| formula | system | theory | remark | impurity segregation energy at the most favourable site with respect to a substitutional lattice site in bulk IrAl (negative = exothermic) [eV] |
|---|---|---|---|---|
| substitutional S on the Ir site at the Σ3 (112)[11̄0] symmetric tilt grain boundary of CsCl-type IrAl | 1 solute atom per 0.88 nm² | r2SCAN | not checked against measurements | -1.40 |